DFT results

At the r2SCAN level, the (111) surface of diamond cubic Si (Fd-3m) (15.7 Å film, hydrogen-capped) shows a distance between the slab's top and bottom atomic planes, not counting H of 13.29 angstrom and a shortest distance between non-H atoms of 2.347 angstrom.